First-principles data

LAK on r2SCAN geometries predicts that an O atom (bonded to 3 In and 1 Ga at 1.98 to 2.25 Å) in non-crystalline InGaZnO₄ formed by cooling at 270 kelvin per picosecond (quenched sample no. 5, free of defects) (remark: such values missed their lab check; a learned potential made the glass; the sign means little, as η is near 1) has a C_Q (e²qQ/h) of ¹⁷O of -1.09 MHz.